{"formula": "antipolar Pbca-ZrO2 with 6.25% of the host cations replaced by tin", "case": "no applied stress, one SQS realization with cell contents Zr30Sn2O64", "xc": "r²SCAN+rVV10", "volume/cation [Å³]": 33.58}
{"formula": "rock salt GaN with Ti on 18.8% of the cation sites and compensating vacancies on 6.25% of the cation sites", "case": "stress-free, one quasi-random Ga36Ti9N48 cell", "xc": "r²SCAN+rVV10", "volume/cation [Å³]": 18.79}
{"formula": "polar orthorhombic (Pca21) Hf0.5Zr0.5O2", "case": "(111) film at -1% biaxial strain, one quasi-random Hf16Zr16O64 cell, lowest unconstrained path found for polarization reversal in 32 formula units", "xc": "r²SCAN+rVV10", "saddle-point volume per cation site [Å³]": 33.37, "theoretical band-gap energy (at the transition state) [eV]": 4.66}
{"formula": "wz-GaN:Mg,Si with 8.33% Mg and 8.33% Si as percentages of all cation sites", "case": "(0001) growth plane, 0% biaxial strain, disorder represented by a single quasi-random Ga40Mg4Si4N48 supercell", "xc": "r²SCAN+rVV10", "volume/cation [Å³]": 22.44, "c/a ratio": 1.628, "average internal parameter u": 0.3772, "mean in-plane stress (tensile positive) [GPa]": 0.0}